Simulation summary

Within harmonic transition-state theory on RPBE//rev-vdW-DF2, AlCl* → Al* + Cl* on Mo(111) is found to have a log10 of the forward rate constant in s⁻¹ (200 °C) of 11.7, a log10 of the forward rate constant in s⁻¹ (300 °C) of 11.8, a log10 of the forward rate constant in s⁻¹ (400 °C) of 11.9, a log10 of the backward rate constant in s⁻¹ (300 °C, per site at unit coverages) of 9.5 and a log10 of the reaction probability per collision from the gas (300 °C) of 0.0.
Within harmonic transition-state theory on r2SCAN+rVV10//rev-vdW-DF2, NH₂N* dissociation to NH₂* + N* at the (101̄5) surface of ruthenium (remark: the same calculation in rev-vdW-DF2 missed its lab check on barriers) is found to have a log10 of the forward rate constant in s⁻¹ (200 °C) of 10.6, a log10 of the forward rate constant in s⁻¹ (300 °C) of 11.0, a log10 of the forward rate constant in s⁻¹ (400 °C) of 11.3 and a log10 of the backward rate constant in s⁻¹ (300 °C, per site at unit coverages) of -8.5.